First-principles data

CaPdPtGe₂ [I4̄m2, no. 119], Au incorporated on the Pd sublattice (Au_Pd), sublattice concentration 1/5 | r2SCAN+rVV10 | substitution energy 0.91 eV
Hf₃SnO₈ [P2, no. 3], vanadium incorporated on the Hf sublattice (site 1 of 3), sublattice concentration 1/6 | r2SCAN+D3(BJ) | substitution energy 4.10 eV
Ag2O3 [Fdd2], V substituting for Ag, 1 in 12 | hybrid DFT (HSE06) (remark: doubtful: the cell isn't fully relaxed) | substitution energy -7.64 eV
MgGaAlO₄ [Cm, no. 8], Zn incorporated on the Al sublattice (Zn_Al) (6-fold site), sublattice concentration 1/8 | hybrid DFT (HSE06) | substitution energy 6.48 eV